a (100)-oriented PdSeBr surface in #131 (slab: large) was studied in RPBE (remark: relaxed again to a volume 11% larger than its try's), where its oxygen adsorption energy calculated with the RPBE functional equals 1.95 eV, its adsorption energy of OOH calculated with the RPBE functional equals 4.09 eV and its RPBE-calculated ΔE_ads(O) − ΔE_ads(OOH) equals -2.14 eV.
Within DFT-r2SCAN, WMo2GaB3 in #63 is found to have an E_f of -0.39 eV per atom.
Within DFT-r2SCAN, Hf3Co8Ni4 in #225 is found to have an E_f of -0.16 eV per atom.
Within the study of a defect (r²SCAN, against HSE06's band edges), the hydrogen interstitial in Sc2Mo3O12 (scandium(III) molybdate) in #60 is found to have a defect formation energy (DFE) with EF at the center of the band gap, under defect-favoring growth conditions of 0.11 eV.